* amorphous Ge32Sb26Te28Se14: r²SCAN with HSE06's shift (remark: a learned potential made the glass; this method failed a lab check: Tauc gap, between like materials) calculated Tauc gap 0.478 eV
* amorphous Ge28Se53S19: r2SCAN (remark: a learned potential made the glass) static dielectric constant 7.139
* amorphous hafnium silicon zirconium oxide (Hf<sub>0.67</sub>Si<sub>0.26</sub>Zr<sub>0.07</sub>O<sub>2</sub>): r²SCAN+rVV10 (remark: a learned potential made the glass; this method failed its lab check; its conductivities tend to be low) Allen-Feldman thermal conductivity at 300 K 0.696 W/(m K), thermal diffusivity at 300 K 0.300 mm²/s
* amorphous Ge-Te-Si (39 at.% Te and 11 at.% Si, balance Ge): r²SCAN+rVV10 (remark: a learned potential made the glass) harmonic heat capacity (100 K) 0.193 J/(g K), harmonic heat capacity (150 K) 0.229 J/(g K), harmonic heat capacity (200 K) 0.248 J/(g K), harmonic heat capacity (250 K) 0.258 J/(g K), harmonic heat capacity (300 K) 0.264 J/(g K), harmonic heat capacity (400 K) 0.270 J/(g K)